{"formula": "ScAl3", "sg": "Pm-3m", "case": "Zr atom occupying an Al lattice site", "xc": "r²SCAN", "remark": "not checked against measurements", "relative formation energy of Zr (most stable site = 0) under extreme Al-rich conditions, at which a native defect forms at no energy cost [eV]": 3.93, "relative formation energy of Zr (most stable site = 0) under extreme Sc-rich conditions, at which a native defect forms at no energy cost [eV]": 0.47, "formation energy relative to the most stable Zr site, at the midpoint of the chemical potential range [eV]": 2.20}
{"formula": "Al2Cu", "sg": "I4/mcm", "case": "substitutional Zr (Zr_Al) in the off-centre configuration", "xc": "r²SCAN", "remark": "not checked against measurements; a host atom left its site as it relaxed", "relative formation energy of Zr (most stable site = 0) under extreme Cu-rich conditions, at which a native defect forms at no energy cost [eV]": 0.00, "relative formation energy of Zr (most stable site = 0) under extreme Al-rich conditions, at which a native defect forms at no energy cost [eV]": 0.00, "formation energy relative to the most stable Zr site, at the midpoint of the chemical potential range [eV]": 0.00}
{"formula": "NiSi", "sg": "Pnma", "case": "Zr atom occupying a Si lattice site", "xc": "r²SCAN", "remark": "not checked against measurements", "relative formation energy of Zr (most stable site = 0) under extreme Ni-rich conditions, at which a native defect forms at no energy cost [eV]": 0.00, "relative formation energy of Zr (most stable site = 0) under extreme Si-rich conditions, at which a native defect forms at no energy cost [eV]": 1.34, "formation energy relative to the most stable Zr site, at the midpoint of the chemical potential range [eV]": 0.00}
{"formula": "MoSi2", "sg": "I4/mmm", "case": "Zr on Si's site", "xc": "RPBE", "remark": "not checked against measurements", "relative formation energy of Zr (most stable site = 0) under extreme Mo-rich conditions, at which a native defect forms at no energy cost [eV]": 0.00, "relative formation energy of Zr (most stable site = 0) under extreme Si-rich conditions, at which a native defect forms at no energy cost [eV]": 5.51, "formation energy relative to the most stable Zr site, at the midpoint of the chemical potential range [eV]": 1.49}